Calculated properties

We ran r²SCAN+rVV10 on pseudomorphic V on clean ZrN(100) (3 monolayers) and found that its surface work function is 3.72 eV, its shortest bond from the contact layer to a substrate N atom is 2.01 Å, its mean Bader charge per first-layer atom is 0.18 e, its magnitude of the Hirshfeld spin population N↑ − N↓ per atom in the top layer is 2.17 μB and its surface d-band center vs. E$_F$, top layer is 0.87 eV. When Zn/Rh(111) adlayer system with atomic Zn (1.01 nm² cell) is calculated with rev-vdW-DF2, the Φ(θ = 1.0 nm⁻²) is 5.01 eV, the mean Bader charge per adsorbate at 1.0 per nm² is 0.32 e, the Φ(θ = 15.9 nm⁻²) is 4.66 eV, the mean Bader charge per adsorbate at 15.9 per nm² is 0.15 e, the Φ(θ = 18.9 nm⁻²) is 4.47 eV and the mean Bader charge per adsorbate at 18.9 per nm² is 0.11 e. We ran r²SCAN+rVV10 on a fully strained (unrelaxed in-plane) epitaxial Pt layer on Os(0001) (1 monolayer) and found that its surface work function is 5.37 eV, its shortest bond from the contact layer to a substrate Os atom is 2.79 Å, its mean Bader charge per first-layer atom is -0.18 e, its magnitude of the Hirshfeld spin population N↑ − N↓ per atom in the top layer is 0.00 μB and its surface d-band center vs. E$_F$, top layer is -2.77 eV. We ran RPBE on rescaled r²SCAN geometries on a free-standing wire, 0.93 nm across and running along [111], of Al$_3$Sc (scandium trialuminide) [Pm-3m] (28 atoms per repeat, as Al21Sc7) (remark: this method missed its lab check on elements' work functions; run without spin, though it may be magnetic) and found that its Φ is 3.67 eV.